Computed values

[TM] Pb2ZnSSe2 (P-3m1): volume = 24 Å³ per atom
[PET-OMat-S (machine-learned potential)] MgPb2SnS4 (P2/m), uniaxially strained by -1.2% along [100]: volume = 24 Å³ per atom
[r2SCAN] Pb5SiC2 (R3m): volume = 26 Å³ per atom
[HSE06+D3(BJ)] AlSeAt (C2/m): volume = 31 Å³ per atom
[PBEsol] Ta2WMo2C5 (P3m1): volume = 11 Å³ per atom
[N12] Sr2MnZnO2Se2 (Cm): volume = 20 Å³ per atom
[HSE06] SrCaSc2P2O2 (Pm): volume = 23 Å³ per atom
[PBEsol] CsYIn2I2Br4 (P1): volume = 38 Å³ per atom
[r2SCAN] Ga2Si2O7 (C2/m): volume = 10 Å³ per atom
[LDA] BaAl2Zn2 (I4/mmm): volume = 21 Å³ per atom
[PET-OMat-S (machine-learned potential)] Al2B4AsP5 (Cm): volume = 15 Å³ per atom
[PBEsol] PrScSi (I4/mmm): volume = 23 Å³ per atom